Calculated properties

- YbRh2P2 (I4/mmm): PBEsol ρ(300 K) 19.5 μΩ·cm
- LiYPd2As2 (P-3m1): r²SCAN ρ(300 K) 31.0 μΩ·cm